DFT results

Task: estimate the ωB97X-D3(BJ) result for the addition WOF4(g) + Si2H6(g) → W(SiH3O)(SiH3)F4(g).
Answer: Hirshfeld charge on the W in the product 0.81 e and Hirshfeld charge on the Si at the reaction site in the product 0.43 e